Calculated properties

Formula; Space group; System; Functional; Remark; Result
wurtzite aluminium nitride; -; carbon atom occupying an aluminum lattice site (CAl), charge -2, spin 1/2, about Cs symmetry, nucleus: N with 4 Al at 1.83 to 1.89 Å, 2.75 Å from the atom with the most spin; r2SCAN on HSE06 geometries; "this charge is never the stable one; in a test radical the isotropic part was over 25% off the all-electron value"; "¹⁴N Fermi contact hyperfine constant 8.04 MHz; dipolar hyperfine coupling T of ¹⁴N (A∥ = A_iso + 2T) 1.25 MHz"
β-trisilicon tetranitride; P6₃/m, hexagonal; nitrogen-on-silicon antisite (NSi), charge -2, spin 1/2, about C1 symmetry, nucleus: N with 2 N at 1.42 to 1.43 Å, part of the defect and with the most spin; HSE; -; "¹⁴N Fermi contact hyperfine constant 39.6 MHz; dipolar hyperfine coupling T of ¹⁴N (A∥ = A_iso + 2T) 39.6 MHz; quadrupolar coupling constant C_Q for nitrogen-14 4.80 MHz; nuclear quadrupole coupling asymmetry η 0.26; net unpaired spin inside the atomic Voronoi polyhedron 0.658 electrons; N_s↑ − N_s↓ in the atom's PAW sphere 0.022 electrons"
wurtzite gallium mononitride; -; titanium atom occupying a gallium lattice site (TiGa), charge 0, spin 1/2, about Cs symmetry, nucleus: N with 3 Ga at 1.93 to 1.96 Å and 1 Ti at 1.99 Å, 1.99 Å from the atom with the most spin; r2SCAN on HSE06 geometries; in a test radical the isotropic part was over 25% off the all-electron value; "¹⁴N Fermi contact hyperfine constant -3.13 MHz; dipolar hyperfine coupling T of ¹⁴N (A∥ = A_iso + 2T) 0.29 MHz"
sinoite (disilicon dinitride oxide); -; silicon vacancy defect paired with a nitrogen vacancy defect (VSi–VN), charge +1, spin 1, about C1 symmetry, nucleus: N with 1 N at 1.40 Å and 2 Si at 1.87 to 1.93 Å, 3.67 Å from the atom with the most spin; PBEsol on HSE06 geometries; -; "¹⁴N Fermi contact hyperfine constant 5.97 MHz; dipolar hyperfine coupling T of ¹⁴N (A∥ = A_iso + 2T) 9.95 MHz; quadrupolar coupling constant C_Q for nitrogen-14 3.93 MHz; net unpaired spin inside the atomic Voronoi polyhedron 0.389 electrons"